Computed values

hybrid DFT (HSE06) gives monoclinic Cu1 K1 Pd1 Se5 (P2₁/m, #11) a theoretical band-gap energy of 1.80 eV.

DFT (r2SCAN) gives KCaCo4As4 (P4/mmm) a highest magnetic moment on any atom of 0.94 μB, a μ_0M of 0.00 T, an abs((N_↑ − N_↓)/(N_↑ + N_↓)) at E_F of 0.0 % and a magnetic energy difference ΔE = E_other − E_FM (lowest-energy other order) of -26 meV per magnetic atom.

DFT (PBE) gives orthorhombic K2 P2 Pd1 (Cmcm, #63) an E_form of -0.55 eV atom⁻¹.

r2SCAN+rVV10 predicts that monoclinic As1 Si1 Te3 (P2/m, #10) has a ρ of 4.51 g/cm^3, an energy above the lowest-energy combination of other phases of 48 meV atom⁻¹ and an E_coh per atom of 3.07 eV atom⁻¹.

r2SCAN+rVV10 predicts that trigonal As1 Hg1 Lu1 Te1 (P3m1, #156) has a shear modulus μ of 21 GPa and a tensile modulus of 56 GPa.

DFT (PBE) gives tetragonal Nb2 Sn1 Ti1 (P4₂/mmc, #131) a theoretical band-gap energy of 0.00 eV.

r2SCAN+rVV10 gives tetragonal Ba1 P4 (I4̄m2, #119) an average volume per atom of 26.4 Å3/atom.

DFT (PBE) predicts that CaGe2F6 (C2/c) has a magnetic moment of 0.00 μ_B/atom.

r2SCAN+U gives orthorhombic Al2 O4 V1 (Imma, #74) a highest magnetic moment on any atom of 2.13 μB, a μ_0M of 0.00 T and a magnetic energy difference ΔE = E_other − E_FM (lowest-energy other order) of -228 meV per magnetic atom.

r2SCAN+U predicts that orthorhombic Cs2 Mo1 O8 P2 (Pba2, #32) (remark: the magnetic order is undecided) has a magnetic moment of 0.15 μ_B/atom.

r2SCAN+rVV10 predicts that trigonal Li3 Nd1 Sb2 (P3̄m1, #164) has a ρ of 5.09 g/cm^3, an energy above the lowest-energy combination of other phases of -25 meV atom⁻¹ and an electronic DOS g(E_F) of 0.02 per eV per atom.

hybrid DFT (HSE06) gives geikielite (MgTiO₃) (R3̄, #148) a magnetic moment of 0.00 μ_B/atom.